Calculated properties

According to optB86b-vdW on r2SCAN geometries, Be solute in cubic platinum dialuminide (PtAl2) (Fm-3m) (rich limits from the elemental reference phases or the onset of spontaneous vacancy formation, neglecting secondary compound phases) (remark: the same calculation in r2SCAN missed its lab check) has an activation energy for Al-vacancy-mediated diffusion at equilibrium under Pt-rich conditions, referenced to the most stable site of 1.94 eV and an Al-rich equilibrium activation enthalpy of diffusion via V_Al, with its most stable site as the zero of energy of 4.44 eV.
According to PBEsol on r2SCAN geometries, Pd solute in cubic rhodium aluminide (RhAl) (Pm-3m) (rich limits from the elemental reference phases or the onset of spontaneous vacancy formation, neglecting secondary compound phases) (remark: the same calculation in r2SCAN missed its lab check; may not be converged with the cell's size; this route is in doubt) has an activation energy for Al-vacancy-mediated diffusion at equilibrium under Rh-rich conditions, referenced to the most stable site of 3.20 eV and an Al-rich equilibrium activation enthalpy of diffusion via V_Al, with its most stable site as the zero of energy of 8.02 eV.
At the RPBE on r2SCAN geometries level, Co solute in cubic gold dialuminide (AuAl2) (Fm-3m) (rich limits from the elemental reference phases or the onset of spontaneous vacancy formation, neglecting secondary compound phases) (remark: the same calculation in r2SCAN missed its lab check) shows an activation energy for Al-vacancy-mediated diffusion at equilibrium under Au-rich conditions, referenced to the most stable site of 2.23 eV and an Al-rich equilibrium activation enthalpy of diffusion via V_Al, with its most stable site as the zero of energy of 4.74 eV.